Simulation summary

Q: What does LDA on r2SCAN+rVV10 geometries give for a freestanding (100)-oriented nonpolar Pbcn ZrO2 thin film with a thickness of 6 cation layers (orientation referred to a 5.0 Å × 5.6 Å × 5.2 Å cell, in-plane strain εxx = εyy = +1.5%, uncovered faces) (remark: not checked against measurements; the Pbcn crystal isn't quite a minimum)?
A: The specific surface energy (mean of both faces, relative to the equally strained crystal) is 1.94 J/m², the ΔE vs. unstrained bulk m-phase (P21/c) is 816.2 meV per cation and the abs. face-to-face vacuum-level offset is 0.00 eV.